The P_Ge–Vac_Ge complex in germanium (at the measured lattice, charge -2, spin 1/2, about Cs symmetry, nucleus: P with 3 Ge at 2.38 Å, part of the defect, 3.62 Å from the atom with the most spin) was studied in DFT-HSE06 (remark: probably depends on the cell's size; sensitive to the k-mesh; the isotropic part lacks core polarization), where its ³¹P HFC A_xx (principal value of smallest magnitude) equals -6.42 MHz, its middle principal phosphorus-31 HFC value by magnitude equals -7.95 MHz and its largest-magnitude eigenvalue of A(³¹P) equals -8.53 MHz.
Within DFT-HSE06, the Cd_Ga–Vac_P complex in gallium monophosphide (charge +1, spin 1/2, about Cs symmetry, nucleus: P with 4 Ga at 2.36 to 2.37 Å, 5.8 Å from the atom with the most spin, mean of 2 alike) (remark: this charge is never the stable one; the isotropic part lacks core polarization) is found to have a ³¹P HFC A_xx (principal value of smallest magnitude) of 12.6 MHz, a middle principal phosphorus-31 HFC value by magnitude of 13.0 MHz and a largest-magnitude eigenvalue of A(³¹P) of 17.5 MHz.